Computed values

Q: What does HSE06 give for interstitial H near the interface of a-SiO2 on a-InGaZnO4 (interface model 2) (4.0 Å into the amorphous SiO2 from interface 2, bonded to 1 O at charge +1, bonded to 1 Si at charge -1) (remark: one site in one model; its depth differs with its charge)?
A: The net spin polarization N↑ − N↓ in charge state +1 is 0.00 μB, the shortest interatomic distance from the H atom to a bonded neighbour, O, charge state +1 is 0.965 Å and the partial charge of the hydrogen atom from intrinsic atomic orbitals, charge state +1 is 0.44 e.

Q: What does HSE06 give for a Si dangling bond (backed by three Si, a model of the Pb1 centre) near the interface of SiO2 on Si(001) under 1.5% biaxial tension (1.1 Å into the Si from interface 1) (remark: one site in one model)?
A: The net spin polarization N↑ − N↓ in charge state -1 is 0.00 μB, the nearest-neighbour distance of the Si atom (Si–Si), q = -1 is 2.348 Å and the partial charge of the silicon atom from intrinsic atomic orbitals, charge state -1 is -0.40 e.

Task: estimate the HSE06 result for interstitial C near the interfaces of SiO2 on 4H-SiC(0001) and (000-1) (1.0 Å into the amorphous SiO2 from interface 1, the Si face, (0001), of 4H-SiC against SiO2, bonded to 1 H + 1 O + 1 Si at charge +2, bonded to 1 O + 3 Si at charge -2) (remark: one site in one model).
Answer: net spin polarization N↑ − N↓ in charge state -1 1 μB, shortest interatomic distance from the C atom to a bonded neighbour, O, charge state -1 1.346 Å, partial charge of the carbon atom from intrinsic atomic orbitals, charge state -1 -0.46 e and Hirshfeld spin population of the most spin-polarized atom, C, charge state -1 0.50 μB

Q: What does HSE06 give for O vacancy with 2 added H atoms near the amorphous Al2O3/amorphous InGaZnO4 interface (0.4 Å into the amorphous Al2O3 from interface 2) (remark: one site in one model; the passivant doesn't stay bonded at the defect)?
A: The net spin polarization N↑ − N↓ in charge state +4 is 0.00 μB.